DFT results

## Li2TaNbS6 (No. 83)
SevenNet-l3i5 (machine-learned potential) results
bulk modulus: 73 GPa

## B3 titanium(IV) carbide
PET-OMAD-S (machine-learned potential) results
bulk modulus: 163 GPa
expt.: TiC (rock-salt, Fm-3m): bulk modulus = 242 GPa